DFT results

DFT-r2SCAN run on Pt9CuGa2 (P4/mmm) finished: bulk resistivity times mean free path along the axis where the product is largest = 11.7 ×10⁻¹⁶ Ω m²
DFT-r2SCAN run on HfGa2 (I4_1/amd) finished: bulk resistivity times mean free path along the axis where the product is largest = 28.0 ×10⁻¹⁶ Ω m²
r²SCAN+rVV10 run on Tl3Sc2CrTe6 (C2/m) finished: bulk resistivity times mean free path along the axis where the product is largest = 323 ×10⁻¹⁶ Ω m², spin polarization P of the electric current = 17 %
DFT-r2SCAN run on CaPt6B3 (Cm) finished: bulk resistivity times mean free path along the axis where the product is largest = 32.3 ×10⁻¹⁶ Ω m²
DFT-r2SCAN run on ScZrPd2 (P4/mmm) finished: bulk resistivity times mean free path along the axis where the product is largest = 8.11 ×10⁻¹⁶ Ω m²
DFT-r2SCAN run on CaLa3Ir (P-1) finished: bulk resistivity times mean free path along the axis where the product is largest = 39.7 ×10⁻¹⁶ Ω m², spin polarization P of the electric current = -16 %
DFT-r2SCAN run on PuMnRuSi2 (I-4m2) finished: bulk resistivity times mean free path along the axis where the product is largest = 65.8 ×10⁻¹⁶ Ω m²
DFT-r2SCAN run on Ti2RhPd (I4/mmm) finished: bulk resistivity times mean free path along the axis where the product is largest = 15.1 ×10⁻¹⁶ Ω m²
DFT-r2SCAN run on BaV6S8 (R-3) finished: bulk resistivity times mean free path along the axis where the product is largest = 40.5 ×10⁻¹⁶ Ω m²
DFT-r2SCAN run on BaNiIn3 (I4mm) finished: bulk resistivity times mean free path along the axis where the product is largest = 18.7 ×10⁻¹⁶ Ω m²
r²SCAN+rVV10 run on Sr2Ca4Sb3F2 (I4/mmm) finished: bulk resistivity times mean free path along the axis where the product is largest = 197 ×10⁻¹⁶ Ω m²
DFT-r2SCAN run on Mg8IrIn2 (Immm) finished: bulk resistivity times mean free path along the axis where the product is largest = 17.4 ×10⁻¹⁶ Ω m²
DFT-r2SCAN run on CaCu4Si2 (Cmmm) finished: bulk resistivity times mean free path along the axis where the product is largest = 11.2 ×10⁻¹⁶ Ω m²
DFT-r2SCAN run on Sr2MgAg2 (P4/mbm) finished: bulk resistivity times mean free path along the axis where the product is largest = 19.6 ×10⁻¹⁶ Ω m²
DFT-r2SCAN run on CoNiCu2 (R3m) finished: bulk resistivity times mean free path along the axis where the product is largest = 12.3 ×10⁻¹⁶ Ω m², spin polarization P of the electric current = 55 %
DFT-r2SCAN run on NiRhIr4 (P4/mmm) finished: bulk resistivity times mean free path along the axis where the product is largest = 6.26 ×10⁻¹⁶ Ω m²
DFT-r2SCAN run on Au5Ge2Sb2 (C2/m) finished: bulk resistivity times mean free path along the axis where the product is largest = 26.8 ×10⁻¹⁶ Ω m²
DFT-r2SCAN run on YSc4 (I4/mmm) finished: bulk resistivity times mean free path along the axis where the product is largest = 64.2 ×10⁻¹⁶ Ω m², spin polarization P of the electric current = -2 %
DFT-r2SCAN run on MnAu (P4/mmm) finished: bulk resistivity times mean free path along the axis where the product is largest = 12.2 ×10⁻¹⁶ Ω m²
DFT-r2SCAN run on Y2PdIn8 (P4/mmm) finished: bulk resistivity times mean free path along the axis where the product is largest = 27.2 ×10⁻¹⁶ Ω m²
DFT-r2SCAN run on RhPd4Cu5 (P4/mmm) finished: bulk resistivity times mean free path along the axis where the product is largest = 12.9 ×10⁻¹⁶ Ω m², spin polarization P of the electric current = 33 %
DFT-r2SCAN run on Ca2MnIr4P3 (P-4m2) finished: bulk resistivity times mean free path along the axis where the product is largest = 45.9 ×10⁻¹⁶ Ω m²
DFT-r2SCAN run on Ti3Co2Rh (P4/mmm) finished: bulk resistivity times mean free path along the axis where the product is largest = 28.9 ×10⁻¹⁶ Ω m², spin polarization P of the electric current = 29 %
DFT-r2SCAN run on SrLa2YCo (P4/mmm) finished: bulk resistivity times mean free path along the axis where the product is largest = 23.6 ×10⁻¹⁶ Ω m²
DFT-r2SCAN run on La3Co2Ga3 (C2/m) finished: bulk resistivity times mean free path along the axis where the product is largest = 32.6 ×10⁻¹⁶ Ω m²
DFT-r2SCAN run on Sc8Ni2In (C2/m) finished: bulk resistivity times mean free path along the axis where the product is largest = 52.5 ×10⁻¹⁶ Ω m², spin polarization P of the electric current = -10 %
DFT-r2SCAN run on CuAg3 (C2/m) finished: bulk resistivity times mean free path along the axis where the product is largest = 9.51 ×10⁻¹⁶ Ω m²
DFT-r2SCAN run on Sr2PtZnN (P2_1/m) finished: bulk resistivity times mean free path along the axis where the product is largest = 71.4 ×10⁻¹⁶ Ω m²
DFT-r2SCAN run on Sc5Mg2RhPt2 (P4/mbm) finished: bulk resistivity times mean free path along the axis where the product is largest = 28.6 ×10⁻¹⁶ Ω m²
DFT-r2SCAN run on Y4Rh2Ir (R-3m) finished: bulk resistivity times mean free path along the axis where the product is largest = 18.8 ×10⁻¹⁶ Ω m²
DFT-r2SCAN run on Zr8Co2Ru (C2/m) finished: bulk resistivity times mean free path along the axis where the product is largest = 36.6 ×10⁻¹⁶ Ω m²
DFT-r2SCAN run on ZrZnGa6 (Cmmm) finished: bulk resistivity times mean free path along the axis where the product is largest = 17.0 ×10⁻¹⁶ Ω m²